Simulation summary

## monoclinic MnCd7As16 (space group #5), middle pair
hybrid DFT (HSE06) results
shortest distance between the two Mn atoms: 4.692 Å

## monoclinic Hf2Ti7MnNb2N12 (space group #8), small pair separation
DFT (r2SCAN) results
shortest distance between the two Mn atoms: 2.908 Å